tetragonal HfO₂ (P42/nmc), epitaxially strained to the (011) plane of the polar phase at +2% biaxial strain, in its own lowest-energy orientation
functional: DFT (PBEsol)
remark: not checked against measurements; the tetragonal cell is distorted, and is tetragonal only on average
one third of the trace of the optical dielectric tensor: 5.08